Calculations on C₁₃H₁₁Br₂N₂Sb [Cm] (at 8 GPa) with DD-RSH-CAM yield a calculated smallest direct gap of 3.616 eV. Calculations on AuH₆LiRb₂ [I4/mmm] (uniaxial strain ∥ [100]: +1%) with GLLB-SC yield a calculated smallest direct gap of 5.319 eV. Calculations on F₆K₂NNa [Fm-3m] with evGW0@r2SCAN yield a calculated smallest direct gap of 6.337 eV. Calculations on AsFI₂ [Cm] with r2SCAN+D3(BJ) yield a calculated smallest direct gap of 2.673 eV. Calculations on PbHfSiO5 [C2/c] (+1.5% biaxial strain in the (100) plane) with HSE06 yield a calculated smallest direct gap of 4.919 eV and a hole mass (harmonic mean over directions) of 1.300 m_e. Calculations on PbCd3SeTe3 [Pmm2] with B3LYP yield a calculated smallest direct gap of 2.602 eV. Calculations on zinc-blende CdTe [F-43m] (+4.5% shear strain between [001] and [110]) with HSE06 yield a calculated smallest direct gap of 1.380 eV, an energy relative to the unstrained cell of 4.586 meV/atom and a shear stress of 0.922 GPa. In the lab, unstrained CdTe (F-43m) shows a band gap of 1.5 eV (bulk). With HISS+SOC, we obtain for AgLuS2 [R-3m] a calculated smallest direct gap of 3.975 eV.